DFT results

## amorphous form of InGaZnO₄, Zn atom (bonded to 5 O; 3.73 Å from the defect) at an O vacancy (charge +2; the missing O was bonded to 2 In, 1 Ga and 1 Zn; nearest metals Ga at 2.2 Å, Zn at 2.4 Å, In at 2.4 Å, In at 3.0 Å and Zn at 3.4 Å)
r2SCAN results
remark: not checked against measurements; a learned potential made the glass; without the cell's charged background, about 0.2 eV higher per unit of positive charge; with the core hole its sign may differ
initial-state Zn 1s core-level shift (CLS) from the mean Zn binding energy in the defect-free film: -0.08 eV
initial-state ΔBE(Zn 1s) vs. the same atom without the defect: 0.12 eV